Simulation summary

PtPdSe4 (P2/m, no. 10) was studied in r2SCAN+rVV10, where its L* (CIELAB colour) equals 81, its CIELAB red-green coordinate a* equals -1, its b* value equals -2 and its CIELAB chroma equals 2.
Ga7Cu2Ca3 (R-3m, no. 166) was studied in r2SCAN, where its L* (CIELAB colour) equals 83, its CIELAB red-green coordinate a* equals 2, its b* value equals 2 and its CIELAB chroma equals 3.
Within r2SCAN+rVV10, ZrTe2 (P63mc) is found to have a L* (CIELAB colour) of 63, a CIELAB red-green coordinate a* of 17, a b* value of 11 and a CIELAB chroma of 20.
Within r2SCAN, Zn3NaRb4F12 (Im-3m, no. 229) is found to have a L* (CIELAB colour) of 22, a CIELAB red-green coordinate a* of 6, a b* value of -18 and a CIELAB chroma of 19.
Zn3Cu8Sr3 (Immm, no. 71) was studied in r2SCAN, where its L* (CIELAB colour) equals 85, its CIELAB red-green coordinate a* equals 1, its b* value equals 9 and its CIELAB chroma equals 9.
Al2CuCa2 (Immm, no. 71) was studied in r2SCAN, where its L* (CIELAB colour) equals 81, its CIELAB red-green coordinate a* equals 3, its b* value equals 2 and its CIELAB chroma equals 4.
Pt6BaB4 (P-3m1, no. 164) was studied in r2SCAN, where its L* (CIELAB colour) equals 74, its CIELAB red-green coordinate a* equals -2, its b* value equals 10 and its CIELAB chroma equals 11.
Pd5HfP (P4/mmm, no. 123) was studied in r2SCAN, where its L* (CIELAB colour) equals 81, its CIELAB red-green coordinate a* equals -4, its b* value equals 6 and its CIELAB chroma equals 7.
Within r2SCAN, B2 RhFe (Pm-3m, no. 221) is found to have a L* (CIELAB colour) of 80, a CIELAB red-green coordinate a* of -1, a b* value of -3 and a CIELAB chroma of 3.
BiIn3Au4Ba2 (P-4m2, no. 115) was studied in r2SCAN, where its L* (CIELAB colour) equals 84, its CIELAB red-green coordinate a* equals 0.00, its b* value equals 4 and its CIELAB chroma equals 4.
Within r2SCAN, Al2Fe2CaB (P4/mmm, no. 123) is found to have a L* (CIELAB colour) of 71, a CIELAB red-green coordinate a* of 0.00, a b* value of 2 and a CIELAB chroma of 2.
YZrRh (P-62m) was studied in r2SCAN, where its L* (CIELAB colour) equals 71, its CIELAB red-green coordinate a* equals 4, its b* value equals -4 and its CIELAB chroma equals 6.